{"compound": "MgMn₃Fe₃P₄", "space_group": "P-6m2", "method": "r2SCAN meta-GGA", "Fe–P nearest-neighbor distance [Å]": 2.25, "Mn–P nearest-neighbor distance [Å]": 2.39, "Mg–P nearest-neighbor distance [Å]": 2.66}
{"compound": "Sc₂ZnSi₂", "space_group": "C2/m", "method": "r2SCAN meta-GGA", "shortest Si–Si bond length [Å]": 2.40, "Zn–Si nearest-neighbor distance [Å]": 2.43, "Sc–Si nearest-neighbor distance [Å]": 2.75}
{"compound": "Fr₆BaCl₈", "space_group": "Fm-3m", "method": "r2SCAN+rVV10", "Ba–Cl nearest-neighbor distance [Å]": 3.06, "Fr–Cl nearest-neighbor distance [Å]": 3.52}
{"compound": "Fr₂NaFeF₆", "space_group": "Fm-3m", "method": "r2SCAN+U", "Fe–F nearest-neighbor distance [Å]": 1.97, "Na–F nearest-neighbor distance [Å]": 2.47, "Fr–F nearest-neighbor distance [Å]": 3.15}
{"compound": "C₇H₆N₄O₂", "space_group": "P2₁/c", "method": "r2SCAN+rVV10", "H–N nearest-neighbor distance [Å]": 1.03, "C–H nearest-neighbor distance [Å]": 1.08, "C–O nearest-neighbor distance [Å]": 1.22, "C–N nearest-neighbor distance [Å]": 1.32}
{"compound": "Zr2AgSn", "space_group": "P4/mmm", "method": "r2SCAN meta-GGA", "Zr–Ag nearest-neighbor distance [Å]": 3.08, "Zr–Sn nearest-neighbor distance [Å]": 3.08}
{"compound": "C4H11NO4", "space_group": "Pca21", "method": "r2SCAN+rVV10", "H–O nearest-neighbor distance [Å]": 0.99, "H–N nearest-neighbor distance [Å]": 1.04, "C–H nearest-neighbor distance [Å]": 1.09, "C–O nearest-neighbor distance [Å]": 1.25}
{"compound": "CaY₃Pt₄", "space_group": "Pm", "method": "r2SCAN meta-GGA", "shortest Pt–Pt bond length [Å]": 2.83, "Y–Pt nearest-neighbor distance [Å]": 2.87, "Ca–Pt nearest-neighbor distance [Å]": 2.93}
{"compound": "Ca2Al2Hf2O9", "space_group": "Pbcn", "method": "r2SCAN meta-GGA", "Al–O nearest-neighbor distance [Å]": 1.74, "Hf–O nearest-neighbor distance [Å]": 2.02, "Ca–O nearest-neighbor distance [Å]": 2.32}
{"compound": "PtO(PO₄)", "space_group": "C2/c", "method": "r2SCAN meta-GGA", "P–O nearest-neighbor distance [Å]": 1.53, "Pt–O nearest-neighbor distance [Å]": 1.92}
{"compound": "C₁₈H₆Mg₃O₁₂", "space_group": "R-3", "method": "r2SCAN+rVV10", "H–C nearest-neighbor distance [Å]": 1.09, "C–O nearest-neighbor distance [Å]": 1.24, "shortest C–C bond length [Å]": 1.39, "Mg–O nearest-neighbor distance [Å]": 1.98}
{"compound": "Sc₅MgZr₂", "space_group": "P-1", "method": "r2SCAN meta-GGA", "Sc–Zr nearest-neighbor distance [Å]": 2.94, "Sc–Mg nearest-neighbor distance [Å]": 3.05, "shortest Sc–Sc bond length [Å]": 3.05}
{"compound": "Rb2NdYSe4", "space_group": "P2/m", "method": "r2SCAN+rVV10", "Y–Se nearest-neighbor distance [Å]": 2.89, "Nd–Se nearest-neighbor distance [Å]": 2.96, "Rb–Se nearest-neighbor distance [Å]": 3.39}
{"compound": "La2Ni6Al", "space_group": "P-3m1", "method": "r2SCAN meta-GGA", "Ni–Al nearest-neighbor distance [Å]": 2.45, "La–Ni nearest-neighbor distance [Å]": 2.76}
{"compound": "Ta₄Nb₅", "space_group": "I4/mmm", "method": "r2SCAN meta-GGA", "shortest Nb–Nb bond length [Å]": 2.85, "Ta–Nb nearest-neighbor distance [Å]": 2.85}
{"compound": "Au₃AsS₃", "space_group": "R3c", "method": "r2SCAN meta-GGA", "Au–S nearest-neighbor distance [Å]": 2.31, "As–S nearest-neighbor distance [Å]": 2.32}
{"compound": "V₅Mo₅Si₆", "space_group": "Amm2", "method": "r2SCAN meta-GGA", "shortest V–V bond length [Å]": 2.41, "V–Si nearest-neighbor distance [Å]": 2.48, "Mo–Si nearest-neighbor distance [Å]": 2.49}
{"compound": "Ba₅Ru₂O₉Cl₂", "space_group": "P6₃/mmc", "method": "r2SCAN meta-GGA", "Ru–O nearest-neighbor distance [Å]": 1.87, "Ba–O nearest-neighbor distance [Å]": 2.54, "Ba–Cl nearest-neighbor distance [Å]": 3.14}
{"compound": "Sc2Pt9Ge", "space_group": "P4/mmm", "method": "r2SCAN meta-GGA", "Pt–Ge nearest-neighbor distance [Å]": 2.78, "shortest Pt–Pt bond length [Å]": 2.78, "Sc–Pt nearest-neighbor distance [Å]": 2.80}
{"compound": "TlTh₂Se₆", "space_group": "Immm", "method": "r2SCAN+rVV10", "shortest Se–Se bond length [Å]": 2.73, "Th–Se nearest-neighbor distance [Å]": 2.97, "Tl–Se nearest-neighbor distance [Å]": 3.37}
{"compound": "Bi₂Cu₂HfO₄S₂", "space_group": "I4/mmm", "method": "r2SCAN meta-GGA", "Hf–O nearest-neighbor distance [Å]": 2.24, "Bi–O nearest-neighbor distance [Å]": 2.29, "Cu–S nearest-neighbor distance [Å]": 2.39}
{"compound": "ScZnIn", "space_group": "Imm2", "method": "r2SCAN meta-GGA", "Zn–In nearest-neighbor distance [Å]": 2.64, "Sc–Zn nearest-neighbor distance [Å]": 2.93}
{"compound": "Ag₃MnBr₇", "space_group": "Cm", "method": "r2SCAN+U+rVV10", "Mn–Br nearest-neighbor distance [Å]": 2.60, "Ag–Br nearest-neighbor distance [Å]": 2.65}
{"compound": "Zr₂TiFe₄As₄", "space_group": "Pm", "method": "r2SCAN meta-GGA", "Fe–As nearest-neighbor distance [Å]": 2.42, "Ti–As nearest-neighbor distance [Å]": 2.54, "Zr–As nearest-neighbor distance [Å]": 2.74}
{"compound": "Ba₂PuO₂(AsO₄)₂", "space_group": "C2/m", "method": "r2SCAN+U", "As–O nearest-neighbor distance [Å]": 1.67, "Pu–O nearest-neighbor distance [Å]": 1.74, "Ba–O nearest-neighbor distance [Å]": 2.63}
{"compound": "BaSr₂PdO₅", "space_group": "Immm", "method": "r2SCAN meta-GGA", "Pd–O nearest-neighbor distance [Å]": 1.97, "Sr–O nearest-neighbor distance [Å]": 2.46, "Ba–O nearest-neighbor distance [Å]": 2.93}
{"compound": "La₂Mg₃Ni₂Al", "space_group": "Cm", "method": "r2SCAN meta-GGA", "La–Ni nearest-neighbor distance [Å]": 2.55, "Ni–Al nearest-neighbor distance [Å]": 2.56, "Mg–Ni nearest-neighbor distance [Å]": 2.61}
{"compound": "C₆H₄AgN₃O₃", "space_group": "P2₁/c", "method": "r2SCAN+rVV10", "C–H nearest-neighbor distance [Å]": 1.08, "C–N nearest-neighbor distance [Å]": 1.15, "O–N nearest-neighbor distance [Å]": 1.25, "Ag–N nearest-neighbor distance [Å]": 2.21}
{"compound": "SrSeBr", "space_group": "Cmce", "method": "r2SCAN+rVV10", "shortest Se–Se bond length [Å]": 2.75, "Sr–Br nearest-neighbor distance [Å]": 3.05}
{"compound": "YSc3As4", "space_group": "Cmmm", "method": "r2SCAN meta-GGA", "Sc–As nearest-neighbor distance [Å]": 2.73, "Y–As nearest-neighbor distance [Å]": 2.84}
{"compound": "RaFeOsO₆", "space_group": "P312", "method": "r2SCAN+U", "Os–O nearest-neighbor distance [Å]": 1.88, "Fe–O nearest-neighbor distance [Å]": 2.00, "Ra–O nearest-neighbor distance [Å]": 2.80}
{"compound": "La₂MgZn₁₆", "space_group": "R3m", "method": "r2SCAN meta-GGA", "shortest Zn–Zn bond length [Å]": 2.59, "Mg–Zn nearest-neighbor distance [Å]": 2.67, "La–Zn nearest-neighbor distance [Å]": 3.08}